Formula  Symmetry  System  Theory  Result
SrHOI  P63mc  (11-20) surface, 8.4 Å film  GGA-PBEsol  electron affinity 2.0 eV
tetragonal NbIr₃AlSi  I4/mmm, No. 139  -  GGA-PBEsol  volume 14 Å³ per atom